With hybrid DFT (HSE06), we obtain for the point defect Pt(i) in carbon (space group Fd-3m) (in the lowest-lying minimum on its diffusion path) (remark: a rival form or path lies close; the same calculation in r2SCAN missed its lab check) a lowest principal value of the elastic dipole (positive if it expands the crystal) (charge 0) of 52.3 eV, a middle principal value of the elastic dipole (positive if it expands the crystal) (charge 0) of 60.9 eV and a highest principal value of the elastic dipole (positive if it expands the crystal) (charge 0) of 98.0 eV.
Calculations on the gas-phase reaction of Pt(CH3)2(CO) with SiH2Cl2 giving the oxidative-addition product Pt(SiH2Cl)(CH3)2Cl(CO) with transition-state theory with Eckart tunneling on PW6B95-D3(BJ)//ωB97X-D3(BJ) (remark: the same calculation in ωB97M-V missed its lab check on rates; overstated, as the saddle lies below the reactants; may be far slower at low pressure) yield a log10 of the rate constant in cm³ molecule⁻¹ s⁻¹ (100 °C, high-pressure limit) of -13.3, a log10 of the rate constant in cm³ molecule⁻¹ s⁻¹ (200 °C, high-pressure limit) of -13.8, a log10 of the rate constant in cm³ molecule⁻¹ s⁻¹ (300 °C, high-pressure limit) of -14.1 and a log10 of the rate constant in cm³ molecule⁻¹ s⁻¹ (400 °C, high-pressure limit) of -14.3.
With DFT (r2SCAN), we obtain for an O atom (bonded to 1 In and 2 Ga; 2.64 Å from the defect) at an O vacancy holding one H (charge -1; as H on metal; the missing O was bonded to 1 In and 2 Ga; nearest metals Ga at 1.6 Å, In at 1.7 Å, Ga at 2.2 Å, Ga at 3.3 Å and In at 3.4 Å) in amorphous In-Ga mixed oxide with a molar In-to-Ga ratio of 1:5 (remark: such values missed their lab check; a learned potential made the glass; metals trap two of the electrons, and in HSE06 such forms are almost never as stable as charge +1; includes a lasting rearrangement of the glass) a quadrupole coupling C_Q of ¹⁷O of 5.91 MHz and a field-gradient asymmetry η of 0.44.
With PW6B95-D3(BJ)//ωB97X-D3(BJ), we obtain for the gas-phase protolysis Si(OCH3)4 + N2H4 → Si(NHNH2)(OCH3)3 + CH3OH (remark: the same calculation in ωB97M-V missed its lab check on activation energies) an activation enthalpy at 298 K (from separated reactants, singlet path) of 104.3 kJ/mol.
Calculations on AlN in the zinc blende structure with calcium occupying 6.25% of the cation sites and compensating vacancies at 2.08% of the nitrogen sites (zero pressure, one Al45Ca3N47 SQS) with r²SCAN+rVV10 yield a volume per cation site of 21.51 Å³.
Calculations on H2O* on Ir(211) at an EtCp precoverage of 1.6 nm⁻² (surface cell area 1.82 nm²) with RPBE//rev-vdW-DF2 (remark: the same calculation in rev-vdW-DF2 missed its lab check on clean surfaces; the clean surface's cell may differ in width) yield a change in adsorption energy from the clean surface (positive if weaker) of 0.13 eV.
Calculations on the reaction Ti(cyclo[CCHCHCHCH])(CH3)2(Cp)* → Ti(CH3)2(Cp)* + cyclo[CCHCHCHCH]* on Si/Ti-terminated Ti5Si3(0001) with rev-vdW-DF2 (remark: this method missed its lab check; the program warned about an electronic state; an adsorbate's ring lies on the surface, and has nearly left its metal) yield an activation barrier from the adsorbed reactant of 1.28 eV.
With DFT (r2SCAN), we obtain for an O atom (bonded to 2 Ga and 1 Zn at 1.79 to 2.01 Å) in amorphous Ga-Zn mixed oxide with a molar Ga-to-Zn ratio of 5:1 (quenched sample no. 3, free of defects) (remark: such values missed their lab check; a learned potential made the glass; the sign means little, as η is near 1) a quadrupole coupling C_Q of ¹⁷O of 4.03 MHz and a field-gradient asymmetry η of 0.93.
Calculations on a technetium substitutional on gallium in monoclinic InGaZnO4 (space group P2/m) (Ga and Zn ordered in rows, charge 0, spin 2, about Cs symmetry, nucleus: In with 6 O at 2.15 to 2.29 Å, 3.77 Å from the atom with the most spin) with PBEsol on HSE06 geometries yield a quadrupole coupling eQVzz/h of ¹¹⁵In of 218 MHz and a net spin on the atom (in its Voronoi cell) of 0.005 electrons.
Calculations on the band of the antisymmetric deformation of CH3 bonded to three Mo (mixed with the umbrella of CH3 bonded to three Mo; the lower in wavenumber of 2 such; one mode per cell) at the reacting site after the step AlMe2(OiPr) → AlMe(OiPr)* + Me* on uncovered (110) face of molybdenum (cell area 1.1 nm²) with r²SCAN+rVV10 (remark: such values missed their lab check in r2SCAN+rVV10; the product may have lower forms) yield a harmonic wavenumber of 1294 cm-1 and a harmonic wavenumber with D in place of H of 953 cm-1.
Calculations on an In atom (bonded to 4 O; 3.30 Å from the defect) at interstitial H (charge -1; as H on metal; nearest metals In at 1.9 Å, In at 2.1 Å, Ga at 2.3 Å, Ga at 2.6 Å and In at 2.8 Å) in amorphous oxide with a metal composition of In:Ga:Zn = 10:1:1 with DFT (r2SCAN) (remark: not checked against measurements; a learned potential made the glass; usually not the lowest form at this charge; without the cell's charged background, about 0.2 eV higher per unit of positive charge; with the core hole its sign may differ) yield an initial-state In 1s binding-energy shift (relative to its element's mean in the defect-free film) of 0.28 eV and an initial-state In 1s binding-energy shift (relative to the same atom without the defect) of -0.13 eV.
Calculations on Zn_Ru in RuAl(110) (Al/Ru-terminated, site depth 4.2 Å) with rev-vdW-DF2 (remark: this method missed its lab check on pure metals) yield a substitution energy (Zn taken from solid Zn, Ru returned to solid Ru) of 0.56 eV.
With harmonic transition-state theory on r²SCAN+rVV10//rev-vdW-DF2, we obtain for the transfer of one hydrogen atom from AlH(CH3)2* to the surface, leaving Al(CH3)2*, on Al/Co-terminated CoAl(110) at an initial coverage of 14.3 Al* per nm² (surface cell area 0.91 nm²) (remark: the same calculation in rev-vdW-DF2 missed its lab check on clean surfaces' barriers; it may split as it lands; the slab's lower magnetic state isn't used) a log10 of the forward rate constant in s⁻¹ (200 °C) of 11.1, a log10 of the forward rate constant in s⁻¹ (300 °C) of 11.6 and a log10 of the forward rate constant in s⁻¹ (400 °C) of 11.9.
Calculations on the gas-phase protolysis Pt(CH3)3Cp + N2H4 → Pt(NH2NH)(CH3)2Cp + CH4 with PW6B95-D3(BJ)//ωB97X-D3(BJ) (remark: the same calculation in ωB97M-V missed its lab check on transition metals' reaction enthalpies) yield a reaction enthalpy at 298 K of -3.7 kJ/mol.
Calculations on the point defect Mo(Al) in corundum (aluminum(III) oxide) (M_tot = 2 μ_B at q = -1, M_tot = 1 μ_B at q = -2) with HISS (remark: such values missed their lab check) yield a relaxation energy (charge -1, from the geometry of charge -2) of 1.24 eV, a Huang Rhys factor (charge -1, from the geometry of charge -2) of 18, an effective phonon energy (charge -1, along the -1/-2 configuration coordinate) of 59 meV, a relaxation energy (charge -2, from the geometry of charge -1) of 1.17 eV, a Huang Rhys factor (charge -2, from the geometry of charge -1) of 17 and an effective phonon energy (charge -2, along the -1/-2 configuration coordinate) of 57 meV.
With DFT (r2SCAN), we obtain for vacancy-mediated migration of nickel in intermetallic ScAl (space group Pm-3m) (Sc-substitutional, in a pair with V_Sc, rich limits at Δμi = 0 or zero vacancy formation energy, whichever is reached first, without other compounds) (remark: this method missed its lab check; the whole cell distorts, so it may depend on the cell's size; may not be converged with the cell's size; an upper bound; diffusion in real samples may be far faster) an activation energy of diffusion with equilibrium vacancies (Sc-rich) of 2.98 eV and an activation energy of diffusion with equilibrium vacancies (Al-rich) of 1.99 eV.
Calculations on the point defect Pd(Ga) in gallium monoarsenide (charge -1, spin 1, about C3v symmetry, nucleus: As with 3 Ga at 2.42 to 2.45 Å and 1 Pd at 2.44 Å, 2.44 Å from the atom with the most spin, mean of 3 alike) with DD-PBE0 on HSE06 geometries (remark: the ground state is unsure; sensitive to the k-mesh) yield a quadrupole coupling eQVzz/h of ⁷⁵As of -19.5 MHz and a net spin on the atom (in its Voronoi cell) of 0.212 electrons.
With HSE06 ΔSCF on r²SCAN geometries, we obtain for a Zn atom (with a share of the trapped electrons; neighbours O at 2.01, 2.08 and 2.25 Å; nearest metal Zn at 2.52 Å; 2.78 Å from the defect) at interstitial H (charge -1; as a hydroxyl; nearest metals Zn at 2.5 Å, Zn at 2.5 Å, Zn at 2.8 Å, Zn at 2.9 Å and Ga at 3.0 Å) in amorphous Ga-Zn mixed oxide with a molar Ga-to-Zn ratio of 1:5 (remark: not checked against measurements; a learned potential made the glass; metals trap two of the electrons, and in HSE06 such forms are almost never as stable as charge +1; includes a lasting rearrangement of the glass; without the cell's charged background, about 0.2 eV higher per unit of positive charge) a core-level Zn 2p binding-energy shift (relative to its element's mean in the defect-free film) of 0.61 eV.
With PBEsol on HSE06 geometries, we obtain for the point defect Sb(N) in aluminium nitride (charge +2, spin 1, about Cs symmetry, nucleus: Al with 3 N at 1.85 to 1.86 Å and 1 Sb at 2.44 Å, 2.44 Å from the atom with the most spin) a quadrupole coupling eQVzz/h of ²⁷Al of 10.6 MHz and a net spin on the atom (in its Voronoi cell) of 0.038 electrons.
Calculations on the reaction O-H* + O-Al(OH)2* → (O)2Al(OH)* + H2O (condensation; following O-H* + AlMe3 → O-AlMe2* + CH4 and then O-AlMe2* + H2O → O-AlMe(OH)* + CH4 and then O-AlMe(OH)* + H2O → O-Al(OH)2* + CH4; the grafted Al is bonded to one O and one OH of the surface) on a-SiO2 surface with an areal OH density of 4.1 × 10¹⁴ cm⁻² (1.45 nm² supercell) with RPBE//r²SCAN+rVV10 (remark: not checked against measurements; one patch of a glass that a learned potential made) yield a reaction energy (to the separated products) of 1.23 eV, a reaction energy (to the separated products, at the best site found) of 0.98 eV, a reaction energy (to the adsorbed products, before desorption) of 0.06 eV and a desorption energy of the gaseous product of 1.17 eV.
Calculations on the reaction Ga(CH3)2* + H* → GaCH3* + CH4(g) (elimination from an adsorbed fragment; the group's CH3 leaves with the other site's H, and its Ga atom bonds to that site) at neighbouring atoms of two dimers in one row (Si-Ga(CH3)2 and Si-H) on Si(001) 2x1 (rest of the surface covered with H) (2.36 nm² supercell) with r²SCAN+rVV10 yield a change in the cell's outward dipole (at the transition state, from the surface before the step) of 0.20 e Å, a Hirshfeld charge of the reacting Si atom (at the transition state) of -0.03 e, a Hirshfeld charge of the reacting H atom (at the transition state) of 0.00 e, a Hirshfeld charge of the reacting Ga atom (at the transition state) of 0.31 e, a Hirshfeld charge of the reacting C atom (at the transition state) of -0.17 e and a change in the cell's outward dipole (after the step, with any gaseous product gone, from the surface before the step) of -0.02 e Å.
Calculations on an ordered monolayer of the amine C4H11N (R-NH2 → RNH2*, R = butyl) on bare Ti(0001) (3.85 molecules per nm², 2 per cell) with BEEF-vdW on rev-vdW-DF2 geometries (remark: this kind of calculation missed its lab check; r2SCAN+rVV10's magnetism here may be an artefact; such changes were mostly too negative; without spin, though the layer may be magnetic) yield a change in work function on coating of -2.37 eV.
Calculations on a Mg(In)-P(In) pair in indium monophosphide (charge +1, Cs symmetry, local vibrational mode: the 2nd highest of 12 found about its light atoms) with RPBE at r²SCAN's lattice (remark: further local modes may be missing) yield a harmonic wavenumber (64-site cell, one k-point) of 383 cm-1.
With DFT (r2SCAN), we obtain for an In atom (with a share of the trapped electrons; neighbours O at 2.13, 2.17, 2.31 and 2.51 Å; nearest metal In at 2.84 Å; 1.59 Å from the defect) at an O vacancy holding one H (charge -1; as H on metal; the missing O was bonded to 2 In and 2 Zn; nearest metals In at 1.6 Å, In at 2.0 Å, Zn at 2.1 Å, Zn at 3.2 Å and Zn at 3.5 Å) in amorphous In-Ga-Zn oxide (In:Ga:Zn = 5:1:3) (remark: a learned potential made the glass; metals trap two of the electrons, and in HSE06 such forms are almost never as stable as charge +1) a gain of s electrons in the atom's sphere (relative to the same atom without the defect) of 0.12.